Calculated properties

Q: What does HSE06 give for the (110) face of Ag-In compound AgIn<sub>4</sub> [I4/mmm, #139] (thickness t = 4.6 Å)?
A: The vacuum work function is 4.0 eV.

Task: estimate the r2SCAN+SOC result for the (001) face of Zr-Nb-Rh compound Zr<sub>6</sub>NbRh<sub>5</sub> [Immm, #71] (thickness t = 6.9 Å).
Answer: vacuum work function 4.0 eV

Task: estimate the optB88-vdW result for the (010) face of La-Ir-Pd compound La<sub>2</sub>IrPd [Amm2, #38] (thickness t = 5.9 Å).
Answer: vacuum work function 2.8 eV

Q: What does PBEsol give for the (110) face of Sc-Ru-Ir compound Sc<sub>3</sub>Ru<sub>2</sub>Ir [P4/mmm, #123] (thickness t = 6.7 Å)?
A: The vacuum work function is 4.3 eV.

Task: estimate the PBEsol result for the (10-11) surface of Ta6Ru7 [R-3m] (4.4 Å film).
Answer: vacuum work function 4.3 eV

Q: What does WC give for the (10-10) face of tantalum ruthenium nitride Ta<sub>2</sub>RuN<sub>3</sub> [P-62m, #189] (thickness t = 8.9 Å)?
A: The vacuum work function is 4.6 eV.

Q: What does BEEF-vdW give for the (010) surface of SrPtCuAl5 [Imm2] (18.2 Å film)?
A: The vacuum work function is 4.1 eV.

Q: What does HSE06 give for the (001) face of scandium palladium silicide ScPdSi [Pnma, #62] (thickness t = 3.7 Å)?
A: The vacuum work function is 3.3 eV.

Task: estimate the HSE06 result for the (11-20) face of Ag-Zn-Ga compound AgZnGa [P3m1, #156] (thickness t = 4.4 Å).
Answer: vacuum work function 4.3 eV

Task: estimate the r²SCAN result for the Te<sub>Br</sub> defect (next to 3 Mn) in a sheet of lead manganese bromide PbMn<sub>2</sub>Br<sub>6</sub> (substitution level 1/18).
Answer: vacuum work function 5.8 eV

Q: What does PBEsol give for the (110) face of ordered Ta<sub>0.5</sub>Nb<sub>0.5</sub>W<sub>0.5</sub>Mo<sub>0.5</sub> [P4mm, #99] (thickness t = 6.8 Å)?
A: The vacuum work function is 4.8 eV.

Q: What does PBEsol give for the (010) face of scandium iridium oxide ScIrO<sub>4</sub> [P2<sub>1</sub>/c, #14] (thickness t = 7.6 Å)?
A: The vacuum work function is 6.0 eV.